(2×2)-O_fcc/Ir(111) at θ_O = 0.25, surface Ir atom (bonded to 9 Ir, and to F of the adsorbate; 1.3 Å below the adsorbate-free surface's top heavy atom) beside reacted HF (split into F (on Ir) and H (on O)), at a coverage of 0.98/nm²; r²SCAN ΔSCF on r²SCAN+rVV10 geometries (remark: its lab check passed, but had no case like this; other products may be lower); Ir 4f7/2 BE (vs. EF, one-point calibration to experiment): 60.71 eV; Ir 4f7/2 binding energy shift relative to the substrate peak: -0.10 eV; Ir 4f7/2 XPS shift due to initial-state effects, measured from the substrate's own peak: -0.13 eV; final-state contribution to the Ir 4f7/2 core-level shift relative to the substrate peak: 0.03 eV